DFT results

Crystal, Space group, System, Method, Remark, Result
α-quartz SiO₂, -, "(V_Si–Sn_Si) defect complex, total magnetic moment 0 μB for q = 0 and 1 μB for q = -1", HISS, the same atoms are lower as another defect, mass-weighted displacement ΔQ between charge states 0 and -1 7.20 amu^½ Å; ΔR_max between charge states 0 and -1 1.11 Å
interstitial oxygen near the interface between amorphous HfO₂ and the underlying amorphous In₃GaZn₂O₈, -, "interface 2, 4.3 Å into a-In₃GaZn₂O₈, bonds to 1 In + 2 O (q = +2) and to 3 In + 1 Zn (q = -2)", HSE06 hybrid DFT, one site in one model; a metastable level; not converged with the cell's size; its depth differs with its charge; this method missed its lab check; includes rebonding, mass-weighted displacement ΔQ between charge states +2 and +1 12.4 amu^½ Å
m-ZrO₂, -, "Tc_Zr, total magnetic moment 1 μB for q = +2 and 2 μB for q = +1", DD-r2SCAN, -, mass-weighted displacement ΔQ between charge states +2 and +1 2.11 amu^½ Å; ΔR_max between charge states +2 and +1 0.13 Å
BN, F-43m, "vacancy of N, net spin 0 μB at charge +1 and 1 μB at charge 0", DD-r2SCAN, -, mass-weighted displacement ΔQ between charge states +1 and 0 1.12 amu^½ Å; ΔR_max between charge states +1 and 0 0.14 Å
zincblende SiGe, F-43m, "(V_Si–B_Si) defect complex, ordered alloy, total magnetic moment 2 μB for q = -1 and 1 μB for q = -2", HSE06 hybrid DFT, the spin is unsure; the pair isn't bound at some charges, mass-weighted displacement ΔQ between charge states -1 and -2 3.80 amu^½ Å; ΔR_max between charge states -1 and -2 0.22 Å
monoclinic HfO2, P21/c, "Ti on Hf's site next to interstitial N, net spin 0 μB at charge +1 and 1 μB at charge 0, in a metastable form at charge +1", DD-r2SCAN, one charge is never the lowest (negative U), mass-weighted displacement ΔQ between charge states +1 and 0 2.58 amu^½ Å; ΔR_max between charge states +1 and 0 0.21 Å
beta-Si₃N₄, -, "(Hᵢ–Si_N) defect complex, at the N site with 3 Si neighbors (average distance 1.74 Å), spin moment 0 μB in the +2 charge state and 1 μB in the +1 charge state, with the +2 charge state in a metastable structure", r2SCAN meta-GGA, one charge is never the lowest (negative U); the pair isn't bound at some charges, mass-weighted displacement ΔQ between charge states +2 and +1 2.81 amu^½ Å; ΔR_max between charge states +2 and +1 0.35 Å
GaSb-I, -, "Sb_Ga, total magnetic moment 0 μB for q = +2 and 1 μB for q = +1", r2SCAN meta-GGA, -, mass-weighted displacement ΔQ between charge states +2 and +1 1.95 amu^½ Å; ΔR_max between charge states +2 and +1 0.07 Å
diamond cubic Si, Fd-3m, "(Cᵢ–Bi_Si) defect complex, total magnetic moment 1 μB for q = 0 and 0 μB for q = -1", HISS, -, mass-weighted displacement ΔQ between charge states 0 and -1 1.04 amu^½ Å; ΔR_max between charge states 0 and -1 0.10 Å
4H-SiC, -, "(V_Si–P_Si) defect complex, hk configuration on Si sites, total magnetic moment 1 μ_B for q = -2 and 0 μ_B for q = -3", r2SCAN meta-GGA, -, mass-weighted displacement ΔQ between charge states -2 and -3 0.66 amu^½ Å; ΔR_max between charge states -2 and -3 0.06 Å
sapphire (Al₂O₃), -, "Ptᵢ, net magnetization 0 μB (q = 0), 1 μB (q = -1), metastable geometry for q = 0", HSE06 hybrid DFT, one charge is never the lowest (negative U), mass-weighted displacement ΔQ between charge states 0 and -1 7.40 amu^½ Å; ΔR_max between charge states 0 and -1 0.62 Å
3C-GaP, -, "As_Ga, total magnetic moment 0 μB for q = +2 and 1 μB for q = +1", HISS, the same atoms are lower as another defect, mass-weighted displacement ΔQ between charge states +2 and +1 1.48 amu^½ Å; ΔR_max between charge states +2 and +1 0.10 Å
HfZrO₄, Pc, "(Hᵢ–V_O) defect complex, at an O site coordinated by 1 Hf and 2 Zr (mean distance 2.11 Å), magnetic moment 1 μB in charge state -2 and 0 μB in charge state -3", HISS, -, mass-weighted displacement ΔQ between charge states -2 and -3 4.04 amu^½ Å; ΔR_max between charge states -2 and -3 0.38 Å
wurtzite GaN, P6₃mc, "(V_Ga–Ca_Ga) defect complex, total magnetic moment 2 μB for q = -2 and 1 μB for q = -3", HSE06 hybrid DFT, one charge is never the lowest (negative U); the pair isn't bound at some charges, mass-weighted displacement ΔQ between charge states -2 and -3 1.69 amu^½ Å; ΔR_max between charge states -2 and -3 0.11 Å
bixbyite In₂O₃, Ia-3, "(V_In–Ga_In) defect complex, at In sites with 6 O neighbors (average 2.19 Å) and 6 O neighbors (average 2.19 Å), spin moment 3 μB in the +2 charge state and 2 μB in the +1 charge state", HSE06 hybrid DFT, the same atoms are lower as another defect, mass-weighted displacement ΔQ between charge states +2 and +1 2.92 amu^½ Å; ΔR_max between charge states +2 and +1 0.17 Å
wurtzite ZnO, P63mc, "N on O's site next to a vacancy of Zn, net spin 2 μB at charge -1 and 1 μB at charge -2", HISS, one charge is never the lowest (negative U), mass-weighted displacement ΔQ between charge states -1 and -2 2.89 amu^½ Å; ΔR_max between charge states -1 and -2 0.25 Å